{"compound": "RbPbFeBr5", "space_group": "C2/c", "method": "r2SCAN+U+rVV10", "net magnetic moment [μB/atom]": 0.00}
{"compound": "CaLa2Cu2O7", "space_group": "I4/mmm", "method": "DFT (r2SCAN)", "net magnetic moment [μB/atom]": 0.00}
{"compound": "RbV2WO8", "space_group": "C2/m, no. 12", "method": "r2SCAN+U", "net magnetic moment [μB/atom]": 0.00}
{"compound": "CoMnO4", "space_group": "C2/c, no. 15", "method": "r2SCAN+U", "net magnetic moment [μB/atom]": 0.00}